Calculated properties

[rev-vdW-DF2] the reaction Mo(CH3)Cl3* → MoCl3* + CH3* on Mo(110) (remark: this method missed its lab check; a bond is so stretched that an adsorbate may be little more than its pieces; further bonds break past the saddle; the top lies below the separated reactants or products): activation barrier from the adsorbed reactant = 0.15 eV
[optB88-vdW//rev-vdW-DF2] Me-amd* + SiH2* formation from SiH2N(C(CH3)(NCH3))(CH3)* on a (111)-oriented Ir surface, Me-amd: N,N'-dimethylacetamidinate (remark: the same calculation in rev-vdW-DF2 missed its lab check): activation barrier from the adsorbed reactant = 0.96 eV
[RPBE//rev-vdW-DF2] fragmentation of Si(CH3)2(OC(CH3)(CHC(CH3)(O))) adsorbed on Ru(0001) into the surface species Si(CH3)2 and 2,4-pentanedionate, acac: acetylacetonate: activation barrier from the adsorbed reactant = 0.43 eV
[RPBE//rev-vdW-DF2] surface reaction HCHO(a) → CH2(a) + O(a) on the Si termination of hexagonal MoSi2(10-11): activation barrier from the adsorbed reactant = 1.20 eV, energy of the transition state relative to the gas-phase reactant = -0.15 eV
[r2SCAN+rVV10//rev-vdW-DF2] CH3C(CH2)N* dissociation to CH3C(CH)N* + H* on the NiAl(110) surface exposing both Al and Ni (remark: the same calculation in rev-vdW-DF2 missed its lab check): activation barrier from the adsorbed reactant = 0.58 eV
[RPBE//rev-vdW-DF2] Al(CH3CH(CH2)CH3)Br* dissociation to AlBr* + CH3CH(CH2)CH3* on γ-TiAl(110) (Al-terminated): activation barrier from the adsorbed reactant = 0.44 eV
[optB88-vdW//rev-vdW-DF2] AlHCl* dissociation to AlCl* + H* on the RhAl(110) surface exposing both Al and Rh (remark: the same calculation in rev-vdW-DF2 missed its lab check; a bond is so stretched that an adsorbate may be little more than its pieces): activation barrier from the adsorbed reactant = 0.02 eV
[RPBE//rev-vdW-DF2] reaction Al(acac)(CH3)2* → Al(CH3)2* + acac* on Rh(211), acac: acetylacetonate (remark: only an estimate, as no saddle converged; the reactant is unbound in this method, so this means little): activation barrier from the adsorbed reactant = 0.83 eV
[optB88-vdW//rev-vdW-DF2] reaction Ti(NH2)CpCl2* → Ti(NH2)CpCl* + Cl* on N/Ti-terminated TiN(100) (remark: the same calculation in rev-vdW-DF2 missed its lab check): activation barrier from the adsorbed reactant = 0.15 eV
[rev-vdW-DF2] the reaction cyclo[C(CH2CH3)(SiH2)CHCHCHCH]* → cyclo[C(CH2CH3)(SiH)CHCHCHCH]* + H* on Ni-terminated δ-Ni2Si(100) (axes b < a < c) (remark: this method missed its lab check): activation barrier from the adsorbed reactant = 0.20 eV
[RPBE//rev-vdW-DF2] surface reaction Co(PF3)2_ads → Co(PF3)_ads + PF3_ads on CoSi2(111), Si termination: activation barrier from the adsorbed reactant = 0.76 eV
[RPBE//rev-vdW-DF2] TaBr2(ads) → TaBr(ads) + Br(ads) on Si-terminated TaSi2(10-12): activation barrier from the adsorbed reactant = 0.20 eV